crystal & space group & method & computed band gap [eV] \\
\hline
tetragonal Na5C3N5 & I4mm & r2SCAN meta-GGA & 3.59 \\
trigonal Sr2OTe & P3_121 & HSE06 hybrid DFT & 3.30 \\